Calculated properties

DFT-r2SCAN predicts that K2LiAlF6 (P4/mmm, No. 123) has a r2SCAN high-frequency relative permittivity of 2.01. DFT-r2SCAN predicts that BaPb2F6 (P-3m1, No. 164) has a r2SCAN high-frequency relative permittivity of 2.83. DFT-r2SCAN predicts that o-P2O5 has a r2SCAN high-frequency relative permittivity of 2.43. DFT-r2SCAN predicts that CsAgCl2 (P4/nmm, No. 129) has a r2SCAN high-frequency relative permittivity of 2.97.